First-principles data

cubic magnesium manganite (MgMn2O4) (space group Fd-3m), with the lattice vectors of MgNi2O4 by OFR2 -> theoretical E_gap 0.00 eV
cubic Hf2 Ir1 Ru1 (space group Fm-3m) by GW (G₀W₀@PBE) -> density of states within about 0.2 eV of the Fermi energy 0.955 states/eV per atom, average electron speed at the Fermi level 3.854 10⁵ m/s